compound  space group  system  functional  remark  κ_lat(200 K) [W/m·K]  κ_lat(400 K) [W/m·K]  κ_lat(600 K) [W/m·K]
alpha-Al2O3  R-3c  Hf on Al's site, charge -1, no free-carrier scattering, 1e20 defects/cm³, averaged over directions  HSE06 (partly with r2SCAN force constants) + T-matrix and Boltzmann transport  the same calculation in r2SCAN missed its lab check on dopants that give free carriers; the defect's scattering is probably a little low; may not be converged in the phonon mesh  32.6  17.7  12.7
c-BN  -  Cl substituting for N (ClN), charge q = 0, n_def = 1×10²⁰ cm⁻³  PBEsol (partly with r2SCAN force constants) + T-matrix and Boltzmann transport  the same calculation in r2SCAN missed its lab check; from a small supercell, whose images affect the defect strongly  711  279  224
wurtzite AlN  -  Co substituting for Al (CoAl), +2 charge state, 1 × 10²⁰ defects per cm³, excluding scattering by free carriers, isotropic average  r2SCAN + T-matrix and Boltzmann transport  this method missed its lab check on dopants that give free carriers; the defect's scattering is probably a little low  288  133  91.2
wurtzite InN  P6_3mc  Ta substituting for In (TaIn), +2 charge state, 1 × 10²⁰ defects per cm³, excluding scattering by free carriers, isotropic average  r2SCAN + T-matrix and Boltzmann transport  this method missed its lab check on dopants that give free carriers; the defect's scattering is probably a little low  103  53.8  36.4
beta-Si3N4  P6_3/m  S substituting for N (SN), N 2c site on the threefold axis, -1 charge state, free-carrier scattering neglected, defect concentration 1 × 10²⁰ cm⁻³, directionally averaged  r2SCAN + T-matrix and Boltzmann transport  this method missed its lab check on dopants that give free carriers; the defect's scattering is probably a little low; this method makes the pure crystal's conductivity far too high  155  78.7  54.6
rutile SnO2  P42/mnm  Al on Sn's site, neutral, 1 unpaired electron, 1e20 defects/cm³, averaged over directions  r2SCAN + T-matrix and Boltzmann transport  this method missed its lab check; leaves out scattering by the defect's spin or reorientation; sensitive to a small gap between the defect's levels  46.2  24.8  17.1
cubic diamond (C)  -  substitutional Be atom (BeC), charge state +1, 3 unpaired electrons, free-carrier scattering neglected, defect concentration 1 × 10²⁰ cm⁻³  r2SCAN + T-matrix and Boltzmann transport  this method missed its lab check on dopants that give free carriers; leaves out scattering by the defect's spin or reorientation  1800  647  491
wurtzite GaN  P6_3mc  Pd substituting for Ga (PdGa), neutral charge state, spin moment 3 μ_B, defect density 1×10²⁰ cm⁻³, orientationally averaged  r2SCAN + T-matrix and Boltzmann transport  this method missed its lab check; leaves out scattering by the defect's spin or reorientation  180  96.0  68.5
B3 AlP  -  F at an interstitial site (F_i), charge state -1, free-carrier scattering neglected, defect concentration 1 × 10²⁰ cm⁻³  r2SCAN + T-matrix and Boltzmann transport  this method missed its lab check on dopants that give free carriers; the defect's scattering is probably a little low; rough, as an atom is too loosely held to be harmonic  63.1  37.1  26.9
c-In2O3  -  Ru substituting for In (RuIn), In(S6) site, +2 charge state, 3 unpaired electrons, without free-carrier scattering, defect density 1×10^20 cm^-3  HSE06 (partly with r2SCAN force constants) + T-matrix and Boltzmann transport  the same calculation in r2SCAN missed its lab check on dopants that give free carriers; the defect's scattering is probably a little low; leaves out scattering by the defect's spin or reorientation; the change in the bonds probably reaches beyond the atoms calculated  19.3  8.71  5.94
rhombohedral ZnInGaO4  R3m  B at an interstitial site (B_i), orientationally averaged, ordered configuration, 1×10²⁰ cm⁻³ defects in the +3 charge state, without scattering by free carriers  r2SCAN + T-matrix and Boltzmann transport  this method missed its lab check on dopants that give free carriers; the defect's scattering is probably a little low; the real, disordered material conducts heat much less well  20.8  11.1  7.72
zinc-blende ZnSe  F-43m  P substituting for Zn (PZn), charge state +1, free-carrier scattering neglected, defect concentration 1 × 10²⁰ cm⁻³  HSE06 (partly with r2SCAN force constants) + T-matrix and Boltzmann transport  the same calculation in r2SCAN missed its lab check on dopants that give free carriers; the defect's scattering is probably a little low; from a small supercell, whose images affect the defect strongly; rough, as an atom is too loosely held to be harmonic  8.95  5.79  4.16
MgO  Fm-3m  Pd on Mg's site, charge +2, no free-carrier scattering, 1e20 defects/cm³  PBEsol (partly with r2SCAN force constants) + T-matrix and Boltzmann transport  the same calculation in r2SCAN missed its lab check on dopants that give free carriers; the defect's scattering is probably a little low  56.1  30.7  20.5
diamond cubic Si  Fd-3m  substitutional Cl atom (ClSi), net charge +2, 1 unpaired e⁻, 1E20 defects/cc, free-carrier scattering omitted  r2SCAN + T-matrix and Boltzmann transport  this method missed its lab check on dopants that give free carriers; leaves out scattering by the defect's spin or reorientation; rough, as an atom is too loosely held to be harmonic; its structure depends on the supercell's size  54.6  38.5  30.0
Ge-I  -  substitutional Nb atom (NbGe), charge-neutral, 1 unpaired spin, Nb relaxed off-center to an interstitial-like position next to a vacancy, 1 × 10²⁰ defects per cm³  HSE06 (partly with r2SCAN force constants) + T-matrix and Boltzmann transport  the same calculation in r2SCAN missed its lab check; leaves out scattering by the defect's spin or reorientation; rough, as its electronic state depends on the k-points  42.0  24.6  18.0
m-HfO2  -  Se substituting for O (SeO), threefold-coordinated O site, neutral charge state, Se relaxed off-site, defect concentration 1 × 10²⁰ cm⁻³, directionally averaged  PBEsol (partly with r2SCAN force constants) + T-matrix and Boltzmann transport  the same calculation in r2SCAN missed its lab check; the host's anharmonic force constants fit less well than usual  15.5  8.11  5.71